Computed values

Within r2SCAN meta-GGA, ZnAu2O4 (space group I41/amd) is found to have a CBM effective mass of 0.84 m₀.
Within r2SCAN+rVV10, tetragonal Rb2MnSnS4 (space group I-4, tetragonal) is found to have a CBM effective mass of 2.00 m₀.
C30H26Cu3N4O10 (space group P-1) was studied in r2SCAN+rVV10, where its CBM effective mass equals 30.00 m₀.
monoclinic CsBaPO4 (space group P2_1/m, monoclinic) was studied in r2SCAN meta-GGA, where its CBM effective mass equals 0.50 m₀.